* GaF3(01-12) at its fivefold site, ligand transfer F* + BBr3 → Br* + BFBr2, which hands Br to a top Ga atom (originally bonded to 5 F), 2.01 nm² cell: ωB97M-V//r2SCAN+rVV10 (remark: r2SCAN+rVV10 missed its lab check on barriers; a lower path may exist; a more strongly bound state lies off this path; the saddle may be that of another motion) overall energy barrier, desorption included (largest energy rise from any state to any later state) 0.36 eV
* surface reaction NH$_{3}$(ad) → NH$_{2}$(ad) + H(ad) on ethylbenzene-modified Mo(321) (1.2 molecules nm⁻²), 1.67 nm² cell, PhEt: ethylbenzene: harmonic transition-state theory on RPBE//rev-vdW-DF2 (remark: any barrier to entering the layer is left out) log10(s$_{r}$) at 300 °C, with s$_{r}$ the reactive sticking coefficient without blocking by the layer -4.2
* purple plague (No. 225), interstitial S (S$_\text{i}$) diffusion, resting state: S_Au + kicked-out Au: r2SCAN (remark: not checked against measurements; the lowest interstitial has a host atom off its site, which may take a high barrier to reach; in the undisturbed crystal it would dissolve less, bind to vacancies more strongly and perhaps move faster) migration barrier for 3D diffusion without ZPE correction 0.78 eV, zero-point-corrected energy barrier to three-dimensional migration 0.78 eV
* a Ge dangling bond (backed by two Si and one Ge) near the interface of SiO2 on relaxed Si0.5Ge0.5(001), 1.4 Å into the Si0.5Ge0.5 from interface 1, total charge 0, reaction: Ge• + HF → Ge-F + H: r2SCAN+rVV10 (remark: one path at one site in one model; the released atom ends up bonded, not free; not checked against measurements) E$_{IS}$ − E(DB⁰) − E(HF, gas) -0.40 eV, saddle-point energy relative to the neutral dangling bond and HF at infinite separation 1.31 eV, FS energy referenced to the separated reactants, neutral dangling bond and gas-phase HF 0.11 eV
* non-crystalline Al$_{2}$O$_{3}$ on the ($\bar{2}$01) plane of beta-phase Ga$_{2}$O$_{3}$, O atom (bonded to 3 Al at 1.80 to 1.90 Å; 2.9 Å from the defect's centre; 4.5 Å into the amorphous Al2O3 from the interface) at an O vacancy (charge 0; 1.9 Å into the amorphous Al2O3 from the interface) in a stack: r2SCAN ΔSCF on HSE06 geometries (remark: atoms' shifts narrowly missed their lab check; one small model of the interface; the glass has partly ordered) O 1s core-level shift relative to the same atom in the defect-free structure -0.25 eV
* α-cristobalite SiO$_{2}$(101) with a single-silanol density of 4.9 nm⁻², gain peak (mostly the O-H stretch of weakly hydrogen-bonded OH bonded to Hf and Si) in the infrared difference spectrum (after less before, reacting groups only, field normal to the surface, 20 cm-1 line width) of the step O-HfI3* + NH3 → O-HfI2(NH2)* + HI (earlier: HfI4 binds at O-H and loses I as HI), cell covering 1.6 square nanometres: r2SCAN+rVV10 (remark: not checked against measurements; the product may have lower forms) increase in infrared intensity per cell (equivalent single line of the same height) 19 km/mol
* fourth transition state in the aqueous cleavage of the Si-Ge bond of SiH-Ge at a corner of a ten-atom cage cut from silicon and capped with H, as on a (111) face, with Si elsewhere (a cluster model of SiGe) by F⁻, 3 further explicit waters, etchant at 1 mol/L, associative path; at this point: H transfer: ωB97M-V/SMD//B3LYP-D4 q$_{IAO}$(central Si) 0.74 e, leaving Ge atom charge (IAO) -0.19 e
* fluorine substituting for oxygen in amorphous indium zinc oxide with In:Zn = 1:2, site: O, original bond lengths: O–Zn 1.95 and 2.03 Å, O–In 2.12 and 2.51 Å: HISS (remark: a learned potential made the glass; not checked against measurements; one site in one model) Fermi level, counted upwards from the conduction band minimum, at which the ion takes two electrons and parts into a neutral O vacancy and a distant ion (charge +1) 0.33 eV
* grain-boundary Si in fcc Al (Σ19 symmetric tilt, (331) plane, [1$\bar{1}$0] axis), solute swapped for an Al atom 1.3 Å from the plane of the boundary, one per 0.87 nm² of boundary area: r2SCAN (remark: this method missed its lab check) segregation energy ΔE$_{seg}$ from a bulk Al substitutional site (negative if bound) -0.34 eV
* amorphous HfO2 with 6.7 OH per nm², N atom (bonded to 2 H and C, and to Hf of the surface) of intact adsorbed tBuNH2, coverage 0.84 per nm²: r2SCAN ΔSCF on r2SCAN+rVV10 geometries (remark: its lab check passed, but had no case like this; one small patch, and a learned potential made the glass) N 1s BE (vs. E$_{vac}$ of the adsorbate-free surface, one-point calibration to experiment) 404.19 eV
* gaseous Te(OH)(OEt), name: ethoxo(hydroxo)tellurium: binary-encounter-Bethe (BEB) theory on G0W0 levels//ωB97X-D3(BJ) (remark: not checked against measurements) E(σ$_{max}$) for electron-impact ionization 73 eV
* wurtzite Zn$_{0.67}$Mg$_{0.33}$O(0001) capacitor with B-terminated TiB$_{2}$(0001) electrodes under short-circuit boundary conditions, 8 cation monolayers, ordered supercell with zigzag chains of the less abundant cation, AlB$_{2}$-type TiB$_{2}$ strained to match the film in-plane, atomically abrupt single-domain model, layers indexed from the P-tail interface: r2SCAN+rVV10 (remark: not checked against measurements; the electrode is strained by up to 7.3%; an electrode reconstructed) average atoms-in-molecules (AIM) charge per cation in cation layer 1 1.41 e, average atoms-in-molecules (AIM) charge per cation in cation layer 2 1.40 e, average atoms-in-molecules (AIM) charge per cation in cation layer 3 1.41 e, average atoms-in-molecules (AIM) charge per cation in cation layer 4 1.40 e, average atoms-in-molecules (AIM) charge per cation in cation layer 5 1.40 e, average atoms-in-molecules (AIM) charge per cation in cation layer 6 1.40 e
* the gas-phase protolysis TaCl5 + PH3 → Ta(PH2)Cl4 + HCl: r2SCAN-D4//ωB97X-D3(BJ) (remark: the same calculation in ωB97M-V missed its lab check on transition metals' reaction enthalpies) molar reaction enthalpy Δ$_{r}$H at T = 298 K 85.4 kJ mol⁻¹
* bare amorphous Al$_{2}$O$_{3}$ substrate, N atom (bonded to 2 C, and to Al of the surface) of intact adsorbed pyridine, adsorbed at a surface density of 0.90 × 10¹⁴ per cm²: r2SCAN on r2SCAN+rVV10 geometries (remark: one small patch, and a learned potential made the glass; a bond of the surface opens) net Bader charge of the nitrogen atom in the ground state -1.47 e
* added Pd atom in a-HfO$_{2}$, q = -1, midgap Fermi level, mean over the most stable site in each supercell: HSE06 on r2SCAN geometries (remark: not checked against measurements; a learned potential made the glass; an electronic state is unsure; the glass settled further in some cells) solution energy relative to an isolated Pd atom 0.34 eV
* gaseous W(CO)4(NCMe), name: (acetonitrile)tetracarbonyltungsten: G0W0@ωB97X-D3(BJ)//ωB97X-D3(BJ) (remark: not checked against measurements) BE of occupied level 7 (levels counted from the highest, degeneracies grouped) 14.2 eV, BE of occupied level 8 (levels counted from the highest, degeneracies grouped) 14.9 eV, BE of occupied level 9 (levels counted from the highest, degeneracies grouped) 15.2 eV, BE of occupied level 10 (levels counted from the highest, degeneracies grouped) 15.6 eV, BE of occupied level 11 (levels counted from the highest, degeneracies grouped) 15.7 eV, BE of occupied level 12 (levels counted from the highest, degeneracies grouped) 15.9 eV
* dissociation of adsorbed AlH(CH$_{3}$)$_{2}$ into adsorbed AlH(CH$_{3}$) and CH$_{3}$ on Al-terminated Al$_{3}$Ta(110) with 5.7 preadsorbed I atoms per nm², 1.4 nm² of surface per periodic cell: optB88-vdW//rev-vdW-DF2 (remark: the same calculation in rev-vdW-DF2 missed its lab check on clean surfaces' barriers; an adsorbed state may be short-lived; the layer rearranges into a higher form than its reference, and a lower one may exist; only an estimate, as no saddle converged; further bonds break past the saddle) barrier height from the adsorbed reactant to the transition state 0.47 eV
* amorphous InGaZnO_x (In/Ga/Zn molar ratio 1/1/2), Zn atom (bonded to 5 O; 2.60 Å from the defect) at interstitial H (charge -1; as a hydroxyl; nearest metals Zn at 2.5 Å, Ga at 2.5 Å, Zn at 2.6 Å, Ga at 2.7 Å and Zn at 2.8 Å): HSE06 on r2SCAN geometries (remark: such values missed their lab check; a learned potential made the glass; metals trap two of the electrons, and in HSE06 such forms are almost never as stable as charge +1; includes a lasting rearrangement of the glass; the sign means little, as η is near 1) QCC C_Q for Zn-67 -24.0 MHz
* clean Ge(100)-p(2×2) with buckled dimers, reaction SiH2Cl2 → SiH2Cl* + Cl* (dissociative adsorption), cell cross-section 1.28 nm² parallel to the surface: RPBE//r2SCAN+rVV10 (remark: r2SCAN+rVV10 missed its lab check on barriers; a barrierless path may exist) activation barrier from the adsorbed state 0.39 eV, ΔE‡ measured from the infinitely separated reactants 0.57 eV, E$_{a}$,rev 1.13 eV, E$_{a}$,overall (largest energy increase from any state to a later one) 0.57 eV
* Nb_Zr substitutional defect in amorphous ZrB$_{2}$, averaged over sites: r2SCAN (remark: a learned potential made the glass) Bader charge of Nb 1.13 e, QTAIM atomic volume of Nb 14.7 Å³, magnetic moment of Nb 0 μB, shortest Nb–X distance (X = any atom) 2.34 Å
* Ru(CH3C(O)CHC(CH2)O)(acac)(CO)2 adsorbed on Ru(0001) precovered with 15.7 Si per nm², 1.59 nm² cell, acac: acetylacetonate: rev-vdW-DF2 (remark: this method missed its lab check on clean surfaces; an adsorbed state may be short-lived; the search may have missed a lower arrangement of the layer; the clean surface was searched harder than the layer) change in adsorption energy relative to the clean surface (positive = weaker binding) 1.09 eV
* an extra Sr atom in amorphous HfO2, Fermi level at mid-gap: r2SCAN (remark: not checked against measurements; a learned potential made the glass) minimum-energy charge state q 2 e
* aqueous conversion of [Cd(C3H2O4)2(H2O)3]²⁻ (octahedral, singlet, ligand bound by 3 carboxyl O) to [Cd(C3H2O4)2(H2O)2]²⁻ (trigonal bipyramidal, singlet, ligand bound by 3 carboxyl O), balanced by liquid water; ligand, in any protonation state: malonate: r2SCAN-D4/SMD//B3LYP-D4 with no outer waters (remark: not checked against measurements) standard ΔG at 25 °C 4.1 kJ mol⁻¹
* monoclinic gallium oxide, complex of Li incorporated on the Ga sublattice and N incorporated on the O sublattice (Li$_\text{Ga}$–N$_\text{O}$), charge +1, spin 1, on the Ga site with 4 O at a mean 1.84 Å and the O site with 3 Ga at a mean 1.91 Å, about C1 symmetry, nucleus: Li with 3 O at 1.76 to 1.92 Å and 1 N at 2.36 Å, part of the defect, 2.36 Å from the atom with the most spin: DD-PBE0 on HSE06 geometries ⁷Li Fermi contact coupling A$_{iso}$ 1.35 MHz, lithium-7 axial hyperfine parameter (A∥ − a$_{iso}$)/2 2.02 MHz, ⁷Li quadrupole coupling constant (QCC) 0.42 MHz, N↑ − N↓ in the atom's Voronoi cell 0.009 electrons
* monolayer Ga$_{2}$Te$_{3}$ in the α-In$_{2}$Se$_{3}$ structure, lowest-energy 1×2 search result, polar form's cell, space group P1: r2SCAN+rVV10 (remark: not checked against measurements; the polar form is unstable; only roughly relaxed, and may have returned to the polar or another known form) absolute electrostatic potential step across it 0.92 V, thickness d (outermost atomic plane to outermost atomic plane) 7.31 Å
* hydroxylated MgO(111), with 13.1 bridging OH per nm², reaction O-H* + ZnEt2 → O-ZnEt* + C2H6 (first ligand exchange), calculated in a cell of 0.91 square nanometers: transition-state theory on r2SCAN+rVV10 (remark: this method missed its lab check on barriers) log10(k$_{f}$/s⁻¹) at 100 °C starting from the adsorbed pre-reaction complex 4.9, log10(k$_{f}$/s⁻¹) at 200 °C starting from the adsorbed pre-reaction complex 6.5, log10(k$_{f}$/s⁻¹) at 300 °C starting from the adsorbed pre-reaction complex 7.6, log10(k$_{f}$/s⁻¹) at 400 °C starting from the adsorbed pre-reaction complex 8.4
* tantalum nitride (No. 187), Br in an interstitial position (Br$_\text{i}$), Br_N plus the kicked-out N atom, p_Br$_{2}$ = 1 bar, competing compounds not considered: r2SCAN (remark: not checked against measurements; the small cell strains the interstitial, raising its energy) base-10 logarithm of the solid solubility of bromine at 100 °C in atoms per matrix atom -164.7, base-10 logarithm of the solid solubility of bromine at 400 °C in atoms per matrix atom -93.5, base-10 logarithm of the solid solubility of bromine at 800 °C in atoms per matrix atom -60.5
* 1T-hafnium disulfide (No. 164), Fe in an interstitial position (Fe$_\text{i}$): HSE06 nearest-neighbour Fe–S distance, charge state +2 2.52 Å, nearest-neighbour Fe–S distance, charge state +1 2.52 Å, nearest-neighbour Fe–S distance, charge state 0 2.27 Å
* substitutionally doped 2H-WSe$_{2}$ (P63/mmc, Br on Se, site fraction 6.25%, N_Br = 2.0×10²¹ cm⁻³), ordered uncharged dopants in a bulk layered crystal, r2SCAN+rVV10-optimized lattice of the undoped material, spin-orbit effects ignored: LAK on r2SCAN+rVV10 geometries (remark: the same calculation in HSE06 missed its lab check) optical mass for the same number of electrons added to the frozen bands of the undoped host 0.629 mₑ, bare plasma frequency ω$_{p}$ of the pristine host under rigid-band n-type doping to the same carrier density 2.10 eV
* the reaction Rh(CH2CHCH2)(CO)2* → Rh(CH2CHCH)(CO)2* + H* on Rh(100): optB88-vdW//rev-vdW-DF2 (remark: this method puts whole depositions too far uphill) ΔE$_{rxn}$ (species adsorbed separately) -0.24 eV
* added Sb atom in a-Ti$_{38}$B$_{25}$N$_{37}$, largest-void insertion with ionic relaxation, mean of the per-site values: r2SCAN (remark: a learned potential made the glass) net atomic charge of Sb from Bader analysis, saddle point of the easiest hop 0.11 e, Bader atomic volume of Sb at the saddle point of the lowest-barrier jump 23.6 Å³, atomic magnetic moment of Sb at the saddle of the minimum-barrier hop 0 μB, closest-atom distance from Sb at the transition state of the lowest-barrier diffusion hop 2.26 Å
* SiC (F-43m), Ti on Si's site at the Si core of the 30° Shockley partial, Burgers vector 1/6⟨112⟩, line along ⟨110⟩, glide plane (111), core structure: glide set, with its core atoms paired along the line, one defect per 12.3 Å of line: r2SCAN distance between titanium and its closest atom in the bulk, charge 0 2.00 Å, Löwdin charge of Ti in the bulk, charge state 0 1.16 e, bulk defect relaxation volume (q = 0) 5.3 Å³